wurtzite Zn0.67Mg0.33O:Zr with 2.08% cation-site substitution and 2.08% of cation sites vacant for charge compensation (zero stress, single Zn30Mg16ZrO48 SQS, monodomain state) was studied in DFT-LDA (remark: the same calculation in r2SCAN+rVV10 missed its lab check), where its piezoelectric charge coefficient (d33) equals 30.6 pm/V, its piezoelectric charge coefficient (d31) equals -12.1 pm/V, its piezoelectric charge coefficient (d15) equals -10.2 pm/V and its effective piezoelectric coefficient d33,f of a clamped film along c equals 12.69 pm/V.
Within HSE06 hybrid DFT, Li-Ga co-doped wurtzite ZnO with 25% Li and 25% Ga on the cation sites (zero stress, single Zn24Li12Ga12O48 SQS, monodomain state) (remark: the same calculation in r2SCAN+rVV10 missed its lab check) is found to have a piezoelectric charge coefficient (d33) of 10.4 pm/V, a piezoelectric charge coefficient (d31) of -4.7 pm/V, a piezoelectric charge coefficient (d15) of -9.6 pm/V and an effective piezoelectric coefficient d33,f of a clamped film along c of 6.53 pm/V.
polar orthorhombic (Pca21) HfO2 with Gd on 6.25% of the cation sites and Ta on 6.25% of the cation sites (fully relaxed, one Hf28Gd2Ta2O64 special quasirandom structure (SQS), single-domain, x_1 along the long axis and x_3 along P, with P referenced to fluorite) was studied in r2SCAN meta-GGA (remark: not checked against measurements), where its piezoelectric charge coefficient (d33) equals -1.8 pm/V, its piezoelectric charge coefficient (d31) equals -4.2 pm/V, its piezoelectric charge coefficient (d32) equals -1.7 pm/V, its piezoelectric charge coefficient (d15) equals -3.3 pm/V, its piezoelectric charge coefficient (d24) equals 7.2 pm/V and its effective piezoelectric coefficient d33,f of a clamped film along c equals -3.49 pm/V.
Within HSE06 hybrid DFT, wurtzite AlN:Zr with 6.25% cation-site substitution and 2.08% of cation sites vacant for charge compensation (zero stress, single Al44Zr3N48 SQS, monodomain state) (remark: the same calculation in r2SCAN+rVV10 missed its lab check) is found to have a piezoelectric charge coefficient (d33) of 9.1 pm/V, a piezoelectric charge coefficient (d31) of -3.2 pm/V, a piezoelectric charge coefficient (d15) of -2.5 pm/V and an effective piezoelectric coefficient d33,f of a clamped film along c of 6.79 pm/V.
Within HSE06 hybrid DFT, Pca2₁ Hf0.5Zr0.5O2 with 12.5% Fe on cation sites, compensated by vacancies on 3.12% of O sites (fully relaxed, one Hf14Zr14Fe4O62 special quasirandom structure (SQS), single-domain, x_1 along the long axis and x_3 along P, with P referenced to fluorite) (remark: not checked against measurements) is found to have a piezoelectric charge coefficient (d33) of -2.2 pm/V, a piezoelectric charge coefficient (d31) of -5.3 pm/V, a piezoelectric charge coefficient (d32) of -2.1 pm/V, a piezoelectric charge coefficient (d15) of -4.5 pm/V, a piezoelectric charge coefficient (d24) of 4.6 pm/V and an effective piezoelectric coefficient d33,f of a clamped film along c of -3.92 pm/V.
Within r2SCAN meta-GGA, wz-Al0.75Sc0.25N with a cation-site In concentration of 8.33% (zero stress, single Al32Sc12In4N48 SQS, monodomain state) (remark: the same calculation in r2SCAN+rVV10 missed its lab check) is found to have a piezoelectric charge coefficient (d33) of 12.7 pm/V, a piezoelectric charge coefficient (d31) of -4.9 pm/V, a piezoelectric charge coefficient (d15) of -3.0 pm/V and an effective piezoelectric coefficient d33,f of a clamped film along c of 7.92 pm/V.
wurtzite GaN with Sc on 58.3% of the cation sites (stress-free, one quasi-random Sc28Ga20N48 cell, single domain) was studied in r2SCAN+rVV10 (remark: this method missed its lab check; uncertain, as one strain is very soft), where its piezoelectric charge coefficient (d33) equals 142.5 pm/V, its piezoelectric charge coefficient (d31) equals -46.0 pm/V and its piezoelectric charge coefficient (d15) equals -1.1 pm/V.
w-Al0.75Sc0.25N with 2.08% As on the anion sublattice (zero stress, single Al36Sc12N47As SQS, monodomain state) was studied in DFT-LDA (remark: the same calculation in r2SCAN+rVV10 missed its lab check), where its piezoelectric charge coefficient (d33) equals 17.1 pm/V, its piezoelectric charge coefficient (d31) equals -6.3 pm/V, its piezoelectric charge coefficient (d15) equals -2.9 pm/V and its effective piezoelectric coefficient d33,f of a clamped film along c equals 10.13 pm/V.
Within r2SCAN meta-GGA, wurtzite Al0.75Sc0.25N alloyed with Be at 4.17% of the metal sites and O at 4.17% of the non-metal sites (zero stress, single Al34Sc12Be2N46O2 SQS, monodomain state) (remark: the same calculation in r2SCAN+rVV10 missed its lab check) is found to have a piezoelectric charge coefficient (d33) of 14.6 pm/V, a piezoelectric charge coefficient (d31) of -5.4 pm/V, a piezoelectric charge coefficient (d15) of -2.2 pm/V and an effective piezoelectric coefficient d33,f of a clamped film along c of 9.14 pm/V.
Within GGA-PBEsol, Ca-Hf co-doped wurtzite AlN with 4.17% Ca and 4.17% Hf on the cation sites (zero stress, single Al44Ca2Hf2N48 SQS, monodomain state) (remark: the same calculation in r2SCAN+rVV10 missed its lab check) is found to have a piezoelectric charge coefficient (d33) of 8.6 pm/V, a piezoelectric charge coefficient (d31) of -3.4 pm/V, a piezoelectric charge coefficient (d15) of -3.4 pm/V and an effective piezoelectric coefficient d33,f of a clamped film along c of 6.00 pm/V.
Within r2SCAN meta-GGA, wz-AlN with a cation-site B concentration of 6.25% (zero stress, single Al45B3N48 SQS, monodomain state) (remark: the same calculation in r2SCAN+rVV10 missed its lab check) is found to have a piezoelectric charge coefficient (d33) of 4.5 pm/V, a piezoelectric charge coefficient (d31) of -1.8 pm/V, a piezoelectric charge coefficient (d15) of -1.9 pm/V and an effective piezoelectric coefficient d33,f of a clamped film along c of 3.49 pm/V.
Within DFT-LDA, wurtzite AlN with Li on 4.17% of the cation sites and Hf on 8.33% of the cation sites (stress-free, one quasi-random Al42Hf4Li2N48 cell, single domain) (remark: the same calculation in r2SCAN+rVV10 missed its lab check) is found to have a piezoelectric charge coefficient (d33) of 9.9 pm/V, a piezoelectric charge coefficient (d31) of -3.9 pm/V, a piezoelectric charge coefficient (d15) of -3.3 pm/V and an effective piezoelectric coefficient d33,f of a clamped film along c of 6.72 pm/V.